Simulation summary

compound  space group  system  method  remark  result
C(0001) (graphite)  -  one impact of a neutral 30 eV Ar atom, perpendicular impact on a slab at 0 K, lateral offsets of 0.08 and 1.36 Å from two uppermost C atoms, depth positive below the highest host atom and negative above  r2SCAN molecular dynamics  one trajectory, not a mean  depth of the projectile (at 69 fs) -0.94 Å; depth of the projectile (at 82.2 fs) -1.61 Å; depth of the projectile (at 93.3 fs) -2.26 Å
electron-induced loss of a singly charged bromine cation from gas-phase SnBrI3 leaving neutral SnI3 and 2 free electrons  -  -  r2SCAN-D4//ωB97X-D3(BJ)  not checked against measurements  thermochemical threshold energy at 0 K 14.61 eV
rutile GeO2  P4_2/mnm  pair made of a substitutional F impurity at the O site and an O vacancy, energetically preferred configuration in each charge state  DFT-HSE06  the pair may not be bound; not checked against measurements  lowest principal value of the elastic dipole (positive if it expands the crystal) (charge +3, Fermi level at the valence band top) -7.5 eV; middle principal value of the elastic dipole (positive if it expands the crystal) (charge +3, Fermi level at the valence band top) 11.1 eV; highest principal value of the elastic dipole (positive if it expands the crystal) (charge +3, Fermi level at the valence band top) 27.1 eV
perovskite SrHfO3  -  (111) film at 0% biaxial strain, space group Pnma, pseudocubic axes a ≤ b ≤ c, single domain at 0 K and fixed strain  DFT-PBEsol  not checked against measurements  lowest principal static permittivity 28.0; middle principal static permittivity 31.3; highest principal static permittivity 31.6
SiMe3Cl adsorbed on Ge(100)-(2×1), with one Cl on each dimer atom  -  coverage 0.78 per nm², intact  ωB97M-V//r2SCAN+rVV10  not checked against measurements  adsorption energy (negative if bound) -0.33 eV
Au2TiAl  Fm-3m  -  RPBE  not checked against measurements; the lattice has imaginary phonons at 295 K in one or more functionals  Fermi surface area summed over both spins 23.1 Å⁻²; mean Fermi velocity 5.14 ×10⁵ m/s; density of states at the Fermi level 0.521 states/(eV atom)
second transition state in the aqueous cleavage of the Si-N bond of Si(NHSiH3)2(OH)-NHSiH3 (a cluster model of silicon nitride) by HF with H3O⁺  -  3 further explicit waters, etchant at 1 mol/L, its parts already together, associative path; at this point: H transfer  B3LYP-D4/C-PCM  -  Si-N distance (bond to the leaving group) 1.978 Å; magnitude of the imaginary frequency 898 cm-1
aqueous conversion of [Zn(C3H2O4)(H2O)4] (octahedral, singlet, ligand bound by 2 carboxyl O) to [Zn(C3H2O4)(H2O)5] (octahedral, singlet, ligand bound by 1 carboxyl O)  -  balanced by liquid water; ligand, in any protonation state: malonate  ωB97M-V/SMD//B3LYP-D4 with no outer waters  not checked against measurements  standard Gibbs energy change at 25 °C 27.1 kJ/mol
the aqueous cleavage of the Ge-Ge bond of Ge(GeH3)F2-GeH3 (a cluster model of germanium) by HF  -  3 further explicit waters, etchant at 1 mol/L, direct path with no adduct  ωB97M-V/C-PCM//B3LYP-D4  this method missed its lab check; ωB97M-V's barriers for Ge and SiGe are far above those from measured etch rates  Gibbs energy barrier at 25 °C (largest rise from the reactants or any minimum reached first) 167.3 kJ/mol; log10 of the Eyring rate per bond in s⁻¹ (25 °C, 1 mol/L of etchant) -16.5
the second transition state in the aqueous cleavage of the Al-N bond of Al(OH)2(H2O)-NHAl(OH)2(H2O) (a cluster model of AlN) by H2SO4  -  3 further explicit waters, etchant at 1 mol/L, its parts already together, a path on which the metal first binds the new group; at this point: Al-N breaks  ωB97M-V/SMD//B3LYP-D4  -  Al-N Wiberg bond order (bond to the leaving group) 0.07; intrinsic atomic orbital charge on the central Al 1.54 e; intrinsic atomic orbital charge on the leaving N -1.09 e
cubic Y2O3  Ia-3  substitutional Mn impurity at the Y site, energetically preferred configuration in each charge state  DFT-HSE06  the supercell may bias an open shell's anisotropy; not checked against measurements  lowest principal value of the elastic dipole (positive if it expands the crystal) (charge 0) -15.8 eV; middle principal value of the elastic dipole (positive if it expands the crystal) (charge 0) -8.2 eV; highest principal value of the elastic dipole (positive if it expands the crystal) (charge 0) -6.2 eV
the gas-phase dissociation SnMe2(tBu) → SnMe(tBu) + CH3  -  -  PBE0-D3(BJ)//ωB97X-D3(BJ)  not checked against measurements  bond dissociation energy at 0 K 1.76 eV
freestanding Hf0.5Zr0.5O2 membrane with (110) faces and 7 cation layers, derived from the polar oIII polymorph (Pca2_1)  -  P_s along c, interleaved Hf and Zr atomic layers, nothing adsorbed  r2SCAN+rVV10  not checked against measurements  polar displacement in the film's middle as a share of the bulk's (along the bulk's direction) 100 %; polar displacement of the cations relative to the anions in the film's middle (in-plane magnitude) 0.289 Å; polar displacement of the cations relative to the anions in the film's middle (out-of-plane magnitude) 0.003 Å
InGaZnO4  P2/m  vacancy of O, with its cations ordered, on the O site with 3 In + 1 Zn neighbours at a mean 2.12 Å, net spin 1 μB at charge +1 and 0 μB at charge 0, in a metastable form at charge 0  DD-r2SCAN + one-dimensional multiphonon theory with HSE06 coupling  one charge is never the lowest (negative U); one vibration describes it poorly; from an extrapolated curve; near or past the s-wave limit, so it only shows fast capture; such values missed their lab check badly, and real capture can be far faster  direct multiphonon capture cross-section at 300 K (electron capture at charge +1) 5.9e-12 cm²
O2 as a molecular interstitial in an amorphous oxide with cation composition Ga:Zn = 1:2  -  void-adjacent site whose q = 0 configuration is triplet O2 with neither O metal-bound  DFT-HSE06  a learned potential made the glass; not checked against measurements, and a related check on crystals missed; one site in one model  transition level below conduction band (0/-2) 0.75 eV; transition level below conduction band (0/-1) 0.68 eV; transition level below conduction band (-1/-2) 0.82 eV
neutral Ba atom interacting with a neutral Hg atom in vacuum  -  lowest electronic state found, classical scattering, repulsive part of the potential, Hg projectile on a stationary Ba target, lab-frame energy  scalar-relativistic r2SCAN  not checked against measurements  nuclear stopping cross section (at 246 eV) 720 eV Å²; nuclear stopping cross section (at 738 eV) 1410 eV Å²; nuclear stopping cross section (at 2461 eV) 2770 eV Å²; nuclear stopping cross section (at 7382 eV) 4650 eV Å²